First-principles data

1. Hg3In4S (R-3m): r2SCAN+rVV10 rigidity modulus 17 GPa, elastic modulus 44 GPa
2. Fe2P-type Mn2P (P-62m): DFT-r2SCAN B0 111 GPa
3. Hg3MgSe4 (I-42m): HSE06 with spin-orbit coupling calculated Eg 0.66 eV
4. GaGeO3 (P-31m): DFT-r2SCAN clamped-ion dielectric permittivity ε(∞) 3.73, frequency of the lowest Γ-point optical mode 143 1/cm, max. Gamma-point phonon frequency (incl. LO/TO splitting) 788 1/cm
5. F5LiZn2 (C2/c), temperature: 900, bands: hse06, carriers: electrons, doping: 19: strained cells' stresses (r2SCAN) longitudinal modulus used as AMSET input 111 GPa
6. Ga2SZr4(111) surface (Pbam): DFT-r2SCAN E_vac − EF 3.47 eV
7. InSn3Y2(115) surface (Amm2): DFT-r2SCAN surface energy 0.90 J/m2
8. CoGeMn (P63mc): r2SCAN+DMFT at 600 K with a fixed double counting relative change in resistivity for a tenfold reduction in the assumed scattering rate 10 %, paramagnetic-state power factor at 600 K from dynamical mean-field theory 2.4 μW/(cm K²), electronic contribution to the thermal conductivity of the paramagnetic phase at 600 K (DMFT) 9.3 W m⁻¹ K⁻¹
9. D022 NbAl3 (I4/mmm): DFT-r2SCAN magnetic moment 0.00 μB/atom
10. Lu2Ru (I4/mcm): DFT-r2SCAN formation energy per atom -0.41 eV atom⁻¹
11. AsRh4Zn3 (Im-3m): DFT-r2SCAN calculated Eg 0.00 eV
12. O9Ra3Y4 (R32): r2SCAN, static, by perturbation theory maximum static SHG coefficient for parallel polarizations 0.08 pm/V, powder-averaged static SHG coefficient 0.0527 pm/V
13. Ba3O6Sb2 (P-1): DFT-r2SCAN formation energy per atom -2.40 eV atom⁻¹
14. MgNi4Ti3 (R-3m): DFT-r2SCAN theoretical density 6.20 g/cm^3, decomposition energy ΔEd (compound minus competing phases) 45 meV/atom, crystal binding energy relative to isolated atoms 4.62 eV atom⁻¹, density of states at the Fermi energy 0.75 per eV per atom
15. Mn3Pd7(10-1) surface (C2/m): r2SCAN+rVV10 surface energy 2.13 J/m2
16. CN2Zn (I-42d): DD-RSH-CAM with spin-orbit coupling calculated difference between the lowest direct and fundamental band gaps (E_dir − Eg) in DD-RSH-CAM 0.42 eV